Simulation summary

r2SCAN+rVV10 run on Rb2HgBr3Cl (Immm) finished: principal EFG component V_zz at the Rb site = -0.91 ×10²¹ V/m², Rb quadrupolar asymmetry parameter η_Q = 0.46, magnitude of C_Q(Rb) = 2.93 MHz, maximum rubidium nuclear quadrupole resonance (NQR) frequency = 1.52 MHz, principal EFG component V_zz at the Cl site = 13.1 ×10²¹ V/m², Cl quadrupolar asymmetry parameter η_Q = 0.16
r2SCAN+U run on Cs2Fe2O(PO4)2 (P-1) finished: principal EFG component V_zz at the P site = -4.15 ×10²¹ V/m², P quadrupolar asymmetry parameter η_Q = 0.09